According to HSE06 (partly with r²SCAN force constants) + T-matrix and Boltzmann transport, the Nb_Si defect in β-Si3N4 in P63/m (defects of charge +1 at 1 × 10²⁰ cm⁻³, no scattering by free electrons or holes) (remark: the same calculation in r2SCAN missed its lab check on dopants that give free carriers; the defect's scattering is probably a little low; may not be converged in the phonon mesh; this method makes the pure crystal's conductivity far too high) has a lattice thermal conductivity at 300 K (perpendicular to c) of 59.4 W/(m K) and a lattice thermal conductivity at 300 K (along c) of 111 W/(m K).